Simulation summary

According to r²SCAN+rVV10, SeO2 (P42/mbc) has an electron Fröhlich coupling constant α of 1.83, an electron Fröhlich polaron binding energy E_pol of 123.2 meV, a phonon-renormalised electron mass (Fröhlich polaron) of 1.026 mₑ, a Fröhlich hole–LO-phonon coupling constant α of 2.75, a Fröhlich polaron binding energy for holes of 187.8 meV and a large-polaron mass m_pol (holes) of 2.882 mₑ.
According to r²SCAN+rVV10, Tl2VO4(AsO4) (Amm2) has an electron Fröhlich coupling constant α of 1.60, an electron Fröhlich polaron binding energy E_pol of 79.9 meV, a phonon-renormalised electron mass (Fröhlich polaron) of 0.532 mₑ, a Fröhlich hole–LO-phonon coupling constant α of 3.50, a Fröhlich polaron binding energy for holes of 180.0 meV and a large-polaron mass m_pol (holes) of 4.237 mₑ.